Calculated properties

amorphous ZrSiO4, interstitial Ag, mean over sites | hybrid DFT (HSE06) (remark: this method missed its lab check; a learned potential made the glass; only 2 of 6 sites gave a value) | vertical defect level above E_v, charge state +3 to +2: 3.37 eV | vertical trap depth below the conduction band edge for q = +3 → +2: 2.25 eV
amorphous niobium-oxygen (28.6 at.% Nb and 71.4 at.% O), Co incorporated on the Nb site, site-to-site average | hybrid DFT (HSE06) (remark: this method missed its lab check; a learned potential made the glass) | vertical defect level above E_v, charge state -2 to -3: 3.56 eV | vertical trap depth below the conduction band edge for q = -2 → -3: 0.76 eV
amorphous tin-oxygen (33.3 at.% Sn and 66.7 at.% O), Ni incorporated on the Sn site, site-to-site average | hybrid DFT (HSE06) (remark: this method missed its lab check; a learned potential made the glass) | vertical defect level above E_v, charge state -2 to -1: 0.75 eV | vertical trap depth below the conduction band edge for q = -2 → -1: 1.54 eV
amorphous yttrium-oxygen (40 at.% Y and 60 at.% O), Ta incorporated on the Y site, site-to-site average | hybrid DFT (HSE06) (remark: this method missed its lab check; a learned potential made the glass) | vertical defect level above E_v, charge state 0 to +1: 2.69 eV | vertical trap depth below the conduction band edge for q = 0 → +1: 2.50 eV
a-Si₃N₄, N vacancy, site-to-site average | hybrid DFT (HSE06) (remark: this method missed its lab check in oxides; a learned potential made the glass; only 1 of 12 sites gave a value) | vertical defect level above E_v, charge state +1 to +2: -0.87 eV | vertical trap depth below the conduction band edge for q = +1 → +2: 5.01 eV
amorphous titanium-oxygen (33.3 at.% Ti and 66.7 at.% O), Ni incorporated on the Ti site, site-to-site average | hybrid DFT (HSE06) (remark: this method missed its lab check; a learned potential made the glass) | vertical defect level above E_v, charge state -2 to -1: 0.43 eV | vertical trap depth below the conduction band edge for q = -2 → -1: 3.81 eV
amorphous hafnium-silicon-oxygen (16.7 at.% Hf, 16.7 at.% Si and 66.7 at.% O), Ag interstitial, site-to-site average | hybrid DFT (HSE06) (remark: this method missed its lab check; a learned potential made the glass; only 2 of 6 sites gave a value) | vertical defect level above E_v, charge state +1 to +2: -0.47 eV | vertical trap depth below the conduction band edge for q = +1 → +2: 6.49 eV
amorphous aluminum-nitrogen-oxygen (42.9 at.% Al, 14.3 at.% N and 42.9 at.% O), Ag interstitial, site-to-site average | hybrid DFT (HSE06) (remark: this method missed its lab check in oxides; a learned potential made the glass; only 3 of 6 sites gave a value) | vertical defect level above E_v, charge state +2 to +1: 1.74 eV | vertical trap depth below the conduction band edge for q = +2 → +1: 2.89 eV